Computed values

One impact of a neutral 5 eV F atom on F-terminated Si(100)-(2×1) (one F per dimer atom) (normal incidence, aimed 0.1 Å from the highest Si atom, on a line passing 0.59 Å from an F 1.5 Å above the top and 0.10 Å from an Si at the top, slab at 0 K, at the moment of greatest force on the projectile) was studied in r2SCAN molecular dynamics (remark: the total energy wasn't well conserved; one trajectory, not a mean), where its projectile kinetic energy equals 0.12 eV. One impact of a neutral 25 eV Ar atom on fluorinated monoclinic HfO2(-111), with 18.3 F per nm², after adding 3.1 HF per nm² (θ = 0°, impact point 0.1 Å from the uppermost Hf atom, impact parameter 0.82 Å to an F at +1.7 Å and 0.10 Å to an Hf at 0 Å relative to the top, Ts = 0 K, depth positive below the highest host atom, negative above) was studied in r2SCAN molecular dynamics (remark: the total energy wasn't well conserved; one trajectory, not a mean), where its kinetic energy (KE) of the bombarding particle after 1.2 fs equals 25.01 eV, its kinetic energy (KE) of the bombarding particle after 7.1 fs equals 24.86 eV, its kinetic energy (KE) of the bombarding particle after 13 fs equals 23.32 eV, its kinetic energy (KE) of the bombarding particle after 20.4 fs equals 14.65 eV, its kinetic energy (KE) of the bombarding particle after 29.5 fs equals 9.77 eV and its kinetic energy (KE) of the bombarding particle after 39.8 fs equals 5.52 eV.